Compound  Symmetry  Theory  Electronic density of states near the Fermi level (within about 0.2 eV) [states/eV per atom]
rhombohedral AuIn4Sb  R-3m  OFR2  0.422